First-principles data

r²SCAN+U run on CaVSiO5 (P21/c) finished: mass density = 3.66 g/cc, E_hull (compound itself excluded from the hull) = -7 meV per atom
r2SCAN run on SbO(PO₄) (C2/c), (1 1 0) surface plane finished: surface energy per unit area = 1.02 J/m²
r²SCANh run on silver aluminum tungsten oxide Ag₈Al₇WO₁₆ (P3̄m1) finished: formation energy from the elements = -2.00 eV per atom
r²SCAN+rVV10 run on La-Pd-Ga compound La₃Pd₄Ga₇ (C2/m), (2 0 1̄) surface plane finished: work function φ = 3.84 eV
HSE06 run on cadmium titanium oxide Cd₂Ti₃O₈ (C2/m) finished: formation energy from the elements = -2.58 eV per atom
r²SCAN+rVV10 run on Sr-Ag-Al compound SrAg₈Al₄ (I4/mmm) finished: magnetic moment = 0.00 Bohr magnetons per atom
r2SCAN run on CsCl-type SmZn (remark: 4f moments left out; the magnetic order is undecided) finished: magnetic moment = 0.10 Bohr magnetons per atom; vs measured: saturation moment per atom 0.035 μB (CsCl type)
r²SCAN+rVV10 run on Cs₂SiSe₄ (C2/m) finished: shear modulus of elasticity = 8 GPa, elastic modulus = 21 GPa
r2SCAN run on breyite (CaSiO3) (P-1) finished: calculated band-gap energy = 5.56 eV
DD-RSH-CAM with spin-orbit coupling run on cristobalite-like germanium diselenide (I4̄2d) finished: calculated band-gap energy = 2.69 eV; vs measured: GeSe2 (amorphous): optical gap 2.2 eV (optical absorption)
r²SCAN+U+rVV10 run on LaNi₂AsO₆ (P1) finished: shear modulus of elasticity = 54 GPa, elastic modulus = 140 GPa
r2SCAN run on silver cadmium aluminum telluride AgCd₂AlTe₄ (I4̄2m) finished: magnetic moment = 0.00 Bohr magnetons per atom
r2SCAN run on Pd-Cd-Tl compound Pd₅Cd₂Tl (I4/mmm), S interstitial finished: single-atom sulfur binding energy in the host = -1.34 eV, relaxation volume of one S interstitial = 25.5 Å^3, change in the cell's net magnetic moment due to a single sulfur interstitial = 0.00 μB
r2SCAN run on Zr6C5 (C2/m), (131) surface finished: surface energy per unit area = 1.82 J/m²
r2SCAN run on Ta4GaB (P4/mcc) finished: shear modulus of elasticity = 147 GPa, elastic modulus = 361 GPa
the study of a defect (r²SCAN, against HSE06's band edges) run on Ca6Si2O (P21/c), interstitial O finished: E_f(defect) at EF = (EV + EC)/2 for the most favorable chemical potentials = -0.48 eV, energy to form the interstitial from its elemental reservoir at a mid-gap Fermi level = -7.05 eV
band alignment in G0W0 (on r²SCAN's bands) run on α-beryllium sulfate, (1 0 0) surface plane finished: ionisation energy of the most stable surface (G₀W₀) = 12.15 eV, depth of the G0W0 conduction band minimum below the vacuum level at the most stable surface = 0.98 eV
HSE06+TS (on r²SCAN+D4's structures) run on AsPO4 (Pnma), scheme: MBD-FI, parts: layers finished: HSE06 exfoliation energy E_exf with TS dispersion correction = 50.5 meV/Å²
HSE06 run on Lu₈CrGe₃O₂₀ (P1) finished: calculated minimum direct energy gap = 4.09 eV
r²SCAN+rVV10 run on rhombohedral perovskite BiAlO₃ finished: average volume per atom = 11.0 Å³/atom
HSE06 run on Ag₂CdGeS₄ (Pc) finished: formation energy from the elements = -0.46 eV per atom
r2SCAN run on HfTiN (P-3m1), (10-12) surface finished: work function φ = 3.96 eV
HSE06+D3 run on Ag2InGaTe2Se2 (C2) finished: magnetic moment = 0.00 Bohr magnetons per atom
r²SCAN+rVV10 run on BiTeO₄ (Cc) finished: magnetic moment = 0.00 Bohr magnetons per atom